Crystal  Symmetry  Functional  Result
BaZn2Ge2  P4/nmm  r2SCAN  small-sphere absorption in water over the 400–700 nm range 11 μm²/μm³; small-sphere absorption in water over the 700–1350 nm range 7.2 μm²/μm³
Gd$_5$O$_4$(TeO$_3$)$_2$I$_3$  C2/m  r2SCAN  per-atom electron population of the occupied Te(5p) states 2.0; VBM-referenced center of mass of the occupied Te 5p partial DOS -5.08 eV; per-atom electron population of the occupied I(5p) states 5.4; VBM-referenced center of mass of the occupied I 5p partial DOS -1.30 eV; per-atom electron population of the occupied O(2p) states 4.9; VBM-referenced center of mass of the occupied O 2p partial DOS -3.01 eV